Simulation summary

| Formula | Symmetry | Theory | Volume [Å³ per atom] |
|---|---|---|---|
| orthorhombic ordered Ge0.5Si2.5C | Pmm2 | DFT (r2SCAN) | 15 |